formula & case & functional & remark & thermodynamic energy threshold E$_{thr}$ at 0 K [eV] \\
\hline
gas-phase dissociative electron attachment e⁻ + ZrCl(NMe2)2 → Zr(NMe2)2⁻ + Cl & - & PBE0-D3(BJ)//ωB97X-D3(BJ) & not checked against measurements & 5.14 \\
ionizing electron–SnCl$_4$(PH$_3$) collision producing SnCl$_4$ + PH$_3$⁺ + 2e in the gas phase & - & r2SCAN-D4//ωB97X-D3(BJ) & not checked against measurements & 9.81 \\
the gas-phase dissociative electron attachment e⁻ + CH3OO → O2⁻ + CH3 & parent molecule: methylperoxyl radical & PBE0-D3(BJ)//ωB97X-D3(BJ) & not checked against measurements & 0.99 \\
gas-phase dissociative electron attachment e⁻ + LiMe → Li⁻ + CH3 & - & CCSD(T)//ωB97X-D3(BJ) & not checked against measurements & 1.41 \\
gas-phase dissociative electron attachment e⁻ + SiMe(NMe2)3 → SiMe(NMe2)2 + NMe2⁻ & - & ωB97M-V//ωB97X-D3(BJ) & not checked against measurements & 3.81 \\
electron-impact ion-pair formation of Se⁺ and S⁻ from gas-phase SeS & - & ωB97M-V//ωB97X-D3(BJ) & not checked against measurements & 11.34 \\
gas-phase DI channel e⁻ + CFClBrI → 2e⁻ + CFClI⁺ + Br & - & ωB97M-V//ωB97X-D3(BJ) & - & 10.29 \\
MoSF$_2$⁻ + F dissociation channel of electron attachment to an isolated MoSF$_3$ molecule & - & B2GP-PLYP-D3(BJ)//ωB97X-D3(BJ) & not checked against measurements & 2.64 \\
HfF(OH)$_2$ + F⁻ channel of DEA to gaseous HfF$_2$(OH)$_2$ & - & B2GP-PLYP-D3(BJ)//ωB97X-D3(BJ) & not checked against measurements & 3.57 \\
gas-phase ion-pair dissociation e⁻ + ReF$_2$ → ReF⁺ + F⁻ + e⁻ & - & B2GP-PLYP-D3(BJ)//ωB97X-D3(BJ) & not checked against measurements & 10.22 \\
gas-phase ion-pair formation e⁻ + YCl2(OiPr) → YCl2⁻ + OiPr⁺ (rearranged) + e⁻ & - & ωB97M-V//ωB97X-D3(BJ) & not checked against measurements & 9.11 \\
the gas-phase ion-pair formation e⁻ + ReO2(OMe) → ReO2⁻ + OCH3⁺ (rearranged) + e⁻ & - & PBE0-D3(BJ)//ωB97X-D3(BJ) & not checked against measurements & 9.63 \\
gas-phase dissociative ionization e⁻ + SiF(NMe2)2 → SiF(NMe2)⁺ + NMe2 + 2 e⁻ & - & r2SCAN-D4//ωB97X-D3(BJ) & not checked against measurements & 10.54 \\
gas-phase dissociative electron attachment e⁻ + AlMe3(NH3) → AlMe3⁻ + NH3 & - & r2SCAN-D4//ωB97X-D3(BJ) & not checked against measurements & 0.95 \\
the gas-phase dissociative ionization e⁻ + RuFCl2 → RuCl2⁺ + F + 2 e⁻ & - & r2SCAN-D4//ωB97X-D3(BJ) & not checked against measurements & 13.13 \\
gas-phase ion-pair dissociation e⁻ + SiHCl$_2$I → SiHClI⁺ + Cl⁻ + e⁻ & - & ωB97M-V//ωB97X-D3(BJ) & not checked against measurements & 8.56 \\